DLPNO-CCSD(T)/CBS//B3LYP-D4 plus ωB97M-V/SMD solvation gives the aqueous cleavage of the Hf-N bond of Hf(OH)3-NH2 (a cluster model of the oxidised surface of a nitride of Hf) by HF (3 further explicit waters, etchant at 1 mol/L, a path on which the metal first binds the new group) (remark: this method missed its lab check; the change with temperature is unreliable; the metal has fewer neighbors than in many solids, so may react far more easily than its film; the metal may hold too few waters; ωB97M-V's barriers on metals are below measured ones) a lg(k/s⁻¹) per bond from Eyring theory at 80 °C and c(etchant) = 1 mol/L of 4.6.
DD-PBE0 on HSE06 geometries predicts that the (V_{Al}–N_{O}) defect complex in θ-alumina (charge +3, spin 1/2, on the Al site with 4 O at a mean 1.77 Å and the O site with 3 Al at a mean 1.83 Å, about Cs symmetry, nucleus: O with 1 N at 1.34 Å and 3 Al at 2.15 to 2.17 Å, 1.34 Å from the atom with the most spin) has an isotropic ¹⁷O HFCC of -30.9 MHz, a ¹⁷O anisotropic HFCC A_aniso (A∥ = A_iso + 2A_aniso) of -26.2 MHz, an eQV_zz/h at the ¹⁷O nucleus of -15.2 MHz and an atomic spin population (Voronoi partitioning) of 0.122 electrons.
HSE06 (relaxed in HSE06) gives a-Sn-Zn-O (Sn:Zn = 1:1) containing an H_i defect (model 4 (155 atoms/cell)) (remark: a learned potential made the glass; not checked against measurements; the RPA puts such levels lower in energy) a charge transition level ε(+1/-1) below the CBM using the lowest-energy site of each charge state (-1 state restricted to the hydride) of -1.04 eV and an energy separation EC − ET for the +1/-1 transition between the lowest-energy sites of the two charge states of -0.46 eV.
r2SCAN gives Ti substituting for Al at the coincidence interface of Al3Sc(111) with Ti-terminated TiN(111) (one impurity atom per 0.87 nm², near-coincidence match of 1:4 surface cells, in-plane rotation 0°, misfit accommodated by straining TiN -3.4% and -3.4%) (remark: not checked against measurements; an idealized interface, with no sites tried inside the TiN; the conductor would break within itself first) a ΔEFS of a substitutional solute, bulk Al3Sc site to Al3Sc fracture surface (negative if bound) of 0.01 eV.
PBEsol on r2SCAN geometries gives an additional sodium atom in the amorphous Ti35Al15N50 matrix (initially placed in the largest voids and relaxed, averaged over sites) (remark: not checked against measurements; a learned potential made the glass; the glass settled further at some sites) a solution energy relative to bulk Na of 0.37 eV.
PBEsol on rescaled r2SCAN geometries gives a S_{i} center in TiC (titanium carbide) in Fm-3m, no. 225 (other low-energy position, S in place of a host C pushed off-site, S neighbors Ti ×6 and C ×3, S offset 0.03 Å from the nearest regular C lattice site) (remark: not checked against measurements; the lowest interstitial has a host atom off its site, which may take a high barrier to reach) an energy relative to r2SCAN's most stable site (S next to 6 Ti, host C displaced off the lattice sites), without zero-point energy of 0.25 eV.
r2SCAN predicts that an O atom (bonded to 1 In, 1 Ga and 1 Zn; 3.88 Å from the defect) at an O vacancy holding one H (charge +1; as H on metal; the missing O was bonded to 1 In and 2 Zn; nearest metals Zn at 1.8 Å, In at 2.0 Å, Zn at 2.6 Å, Zn at 3.4 Å and Zn at 3.4 Å) in a-InGaZnO (In:Ga:Zn = 2:1:3) (remark: not checked against measurements; a learned potential made the glass; without the cell's charged background, about 0.2 eV higher per unit of positive charge; with the core hole its sign may differ) has an initial-state O 1s binding energy relative to the average for oxygen in the defect-free film of -0.01 eV and an initial-state ΔBE(O 1s) vs. the same atom without the defect of 0.03 eV.
ωB97M-V/SMD//B3LYP-D4 gives aqueous H2O2/HCl oxidation of the Si-H bond, with Si(OSiH3)(SiH3)2-H as a cluster model of the native oxide of silicon (3 additional explicit water molecules, 1 M preassociated etchant, stepwise oxidation) (remark: this method missed its lab check) a Gibbs free energy of the reactant complex relative to the separated reactants at 25 °C of 31.0 kJ mol⁻¹, a G(adduct intermediate) − G(separated reactants) at 25 °C of 104.6 kJ mol⁻¹, a ΔG(TS2) vs. separated reactants (O–H formation, Si–H and O–O scission, H transfer, 25 °C) of 118.5 kJ mol⁻¹ and a product-complex free energy at 25 °C, referenced to the free reactants of -424.7 kJ mol⁻¹.
RPBE on r2SCAN geometries predicts that a Hf_{Ti} center in Ti3SiC2 (titanium silicon carbide) in P63/mmc, no. 194 (energetically preferred site among the inequivalent ones) (remark: not checked against measurements) has a Hf impurity formation energy, referenced to bulk Hf and bulk Ti of 0.23 eV.
r2SCAN+rVV10//rev-vdW-DF2 gives the reaction Ni(acac)2* → Ni(acac)* + acac* on Ni/Si-terminated NiSi(111) precovered with 2.6 H per nm² (1.54 nm² cell, acac: acetylacetonate) (remark: the same calculation in rev-vdW-DF2 missed its lab check on clean surfaces' barriers; the layer rearranges into a higher form than its reference, and a lower one may exist; the path may rise further; only an estimate, as no saddle converged; DFT didn't follow the whole path) a transition-state energy relative to the adsorbed reactant of 0.24 eV and a transition-state level on the energy profile, with the gas-phase reactant as zero of -2.49 eV.
RPBE//rev-vdW-DF2 predicts that the reaction MoI4(g) + 6 Si2Cl6(g) → MoSi2(s) + 6 SiCl4(g) + 4 SiCl3I(g), per MoI4 consumed (remark: this method missed its lab check, putting depositions too far uphill) has a ZPE-uncorrected reaction energy (electronic energies only) of -3.15 eV, a thermodynamic driving force as ΔG of reaction at 200 °C, each gas at 1 bar of -4.79 eV, a thermodynamic driving force as ΔG of reaction at 300 °C, each gas at 1 bar of -5.09 eV and a thermodynamic driving force as ΔG of reaction at 400 °C, each gas at 1 bar of -5.37 eV.
RPBE//r2SCAN+rVV10 predicts that the reaction GeH3C4H9(g) → GeH2C4H9* + H* (dissociative adsorption; GeH2C4H9 goes to the Si adatom and H to the Si rest atom) at an adatom and the nearest rest atom (bare Si and bare Si) on clean Si(111)-2×2 with adatoms (1.54 nm² cell) (remark: r2SCAN+rVV10 missed its lab check on barriers; a barrierless path may exist; a lower path may exist) has an activation energy from the adsorbed state of 0.79 eV, an apparent barrier referenced to separated reactants of 1.05 eV, an activation energy for the back reaction of 2.41 eV and an overall activation energy, largest rise from any state to a later one of 1.05 eV.